Simulation summary

DFT (PBEsol) run on tetragonal Rh2LaSi2 [I4/mmm] finished: energy of formation = -1.11 eV/atom
DFT (r2SCAN) run on trigonal ordered Sr0.25Ba0.75Au [P3m1] finished: energy of formation = -0.67 eV/atom
DFT (PBEsol) run on Hf2Zr2C3O [R-3m] finished: energy of formation = -1.45 eV/atom
r²SCAN+rVV10 run on Sn2SeTe [Pmn21] finished: energy of formation = -0.36 eV/atom
r²SCAN+SOC run on monoclinic Bi2Ba [P21/m] finished: energy of formation = -0.81 eV/atom
DFT (r2SCAN) run on MgNb2Pt9 [P4/mmm] finished: energy of formation = -0.71 eV/atom
SOGGA run on orthorhombic Co4Zr3Ge4 [Immm] (remark: doubtful: it includes the strain energy of another functional's geometry) finished: energy of formation = -0.75 eV/atom
hybrid DFT (HSE06) run on trigonal Ba6SbP5 [P31m] finished: energy of formation = -1.13 eV/atom
DFT (PBEsol) run on monoclinic HgMnBr2 [C2/m] finished: energy of formation = -0.55 eV/atom
SCAN+rVV10 run on hexagonal ordered GaTe0.5Se0.5 [P-6m2] finished: energy of formation = -0.44 eV/atom
DFT (r2SCAN) run on tetragonal Cu2GeP2 [I-42d] finished: energy of formation = -0.03 eV/atom
DFT (r2SCAN) run on trigonal ordered MgPbS0.5Se1.5 [P3m1] finished: energy of formation = -0.96 eV/atom
DFT (PBEsol) run on tetragonal CuThPO [P4/nmm] finished: energy of formation = -2.08 eV/atom
PET-OMat-S (machine-learned potential) run on monoclinic NiPd2PtGe4 [Pm] finished: energy of formation = -0.41 eV/atom
DFT (LDA) run on monoclinic ordered CaPb2Se1.5S1.5 [P2/m] finished: energy of formation = -1.09 eV/atom
DFT (r2SCAN) run on hexagonal FeScSb [P63mc] (remark: doubtful: it includes the strain energy of another functional's geometry) finished: energy of formation = -0.45 eV/atom
MS1 run on tetragonal AlNi6Te2 [I4mm] (remark: doubtful: it includes the strain energy of another functional's geometry) finished: energy of formation = -0.30 eV/atom
PET-MAD-S 1.6+D3(BJ) (machine-learned potential) run on triclinic ordered Ca0.5Ba0.5PTe1.5Se1.5 [P1] finished: energy of formation = -0.92 eV/atom
DFT (PBEsol) run on trigonal HgPbS2 [P3m1] finished: energy of formation = -0.24 eV/atom
SevenNet-0 (machine-learned potential) run on trigonal RuPdF6 [P-3] finished: energy of formation = -1.40 eV/atom
PET-OMAD-S (machine-learned potential) run on rhombohedral Pb7SSe5Te [R3m] finished: energy of formation = -0.51 eV/atom
DFT (PBEsol) run on LuTi3N4 [P63/mmc] finished: energy of formation = -1.86 eV/atom
PET-MAD-S 1.6 (machine-learned potential) run on tetragonal RhRuZr6 [I4/mmm] finished: energy of formation = -0.37 eV/atom
BEEF-vdW run on monoclinic ordered BiSbS1.5Te1.5 [P2/m] finished: energy of formation = -0.24 eV/atom
DFT (r2SCAN) run on ScLuO3 [R-3c] finished: energy of formation = -3.62 eV/atom
rSCAN run on orthorhombic Ti3TaC2Ge2 [Pmm2] (remark: doubtful: it includes the strain energy of another functional's geometry) finished: energy of formation = -0.40 eV/atom
DFT (PBEsol) run on orthorhombic Co4Mn3Ge [Cmcm] (remark: doubtful: it relaxed to a cell whose proportions differ from the given one's by over 8%) finished: energy of formation = -0.13 eV/atom
DFT (LDA) run on zinc blende stannous telluride finished: energy of formation = 0.14 eV/atom; vs lab value: SnTe (cubic, Fm-3m): formation enthalpy = -61.1 kJ/mol
hybrid DFT (HSE06) run on Ba2IrN6 [Fm-3m] finished: energy of formation = 1.69 eV/atom
DFT (LDA) run on tetragonal CuAg2SrF8 [I-4] (remark: doubtful: it includes the strain energy of another functional's geometry) finished: energy of formation = -2.08 eV/atom
DFT (LDA) run on TiFePd2 [I4/mmm] finished: energy of formation = -0.42 eV/atom
DFT (LDA) run on hexagonal WNiAs2 [P63/mmc] finished: energy of formation = -0.20 eV/atom